Calculations on ordered Zr0.75Ti0.25Te2 [R-3m] with r²SCAN+D3(BJ) (remark: doubtful) yield a density of electronic states g(E) within roughly 0.4 eV on either side of the Fermi level of 0.293 states/eV per atom. With GFN1-xTB (tight binding), we obtain for ordered InP0.5As0.25Sb0.25 [P3m1] a V/N of 28.7 Å³ per atom. Calculations on NiPdZn5 intermetallic [P4/mmm] with MACE-MPA-0 (machine-learned potential) (remark: doubtful: it relaxed to a cell whose proportions differ from the given one's by over 8%; without LO-TO splitting) yield a highest-frequency Γ mode without LO–TO splitting of 233 cm⁻¹. Calculations on Ti2NbZn [Fm-3m] with PET-OMat-S (machine-learned potential) yield a lowest zone-center optical phonon frequency (negative if imaginary) of 162.6 cm⁻¹. Calculations on calcium manganese oxide (Ca3Mn2O5) [Immm] with r²SCAN+rVV10 yield a magnetic moment per atom of 0.68 μ_B/atom. Calculations on TiTaNb2W4 [C2/m] with PET-OMat-S (machine-learned potential) yield a lowest zone-center optical phonon frequency (negative if imaginary) of 120.7 cm⁻¹. With r²SCAN, we obtain for Rh3In4 [Cmmm] an a of 6.212 Å, a cell length b of 9.123 Å, a cell length c of 4.534 Å, a D_calc of 9.926 g/cc and an avg. NN distance rNN of 2.742 Å. With MACE-MPA-0 (machine-learned potential), we obtain for ordered In0.4Al0.6P0.8Sb0.2 [Cm] a V/N of 24.3 Å³ per atom. Calculations on ordered YIn1.5Ga1.5N4 [P3m1] with r²SCAN yield a V/N of 14.6 Å³ per atom. Calculations on ordered Si0.5Sn0.5 [Pmma] ((001)-plane biaxial strain: +3.6%, cell clamped out of plane) with PET-OMAD-S (machine-learned potential) yield an energy relative to the unstrained structure of 25.08 meV per atom and a ⟨σ∥⟩ (tension positive) of 3.881 GPa. Calculations on ordered Cd0.2Mg0.6Zn0.2S0.4Te0.6 [Cm] with HISS yield a computed bandgap of 2.52 eV. Calculations on TaV3S4Se4 [P3m1] with rVV10 yield a density of electronic states g(E) within roughly 0.4 eV on either side of the Fermi level of 0.514 states/eV per atom, a spin polarization near the Fermi level of -21.88 %, a VRH shear modulus G of 22.72 GPa, a VRH Young's modulus of 58.66 GPa, a stiffness matrix element C11 of 147.5 GPa and a stiffness matrix element C12 of 48.79 GPa. With r²SCAN, we obtain for ordered Sc0.5In0.5N [I41/amd] a computed minimum direct band gap of 2.148 eV. With HSE06, we obtain for ZrNbAs [I4/mmm] (+1.6% biaxial strain in the (001) plane) a computed bandgap of 0.00 eV. With mBEEF, we obtain for NaVCl3 [P63/mmc] (remark: not the ground state) a magnetic moment per atom of 0.60 μ_B/atom. Calculations on Hf2Ti2CN3 [Pmm2] with PBEsol yield a density of electronic states g(E) within roughly 0.2 eV on either side of the Fermi level of 0.356 states/eV per atom, a VRH shear modulus G of 184.5 GPa, a VRH Young's modulus of 452.0 GPa, a Poisson's ratio (Hill) of 0.225, a polycrystalline longitudinal elastic wave velocity vl of 7.242 km s⁻¹ and a polycrystalline shear wave velocity of 4.314 km s⁻¹.